Simulation summary

Within r2SCAN+D4, SbCl3F6 [#14] is found to have a calculated minimum direct band gap of 2.64 eV.
Within r2SCAN+U, NaMnF5 [#71] is found to have a calculated minimum direct band gap of 2.27 eV.
AgHgSI [#24] was studied in HSE06 hybrid DFT, where its calculated minimum direct band gap equals 1.55 eV.
Tl2CdBrCl3 [#11] was studied in DFT (PBE), where its calculated minimum direct band gap equals 3.55 eV.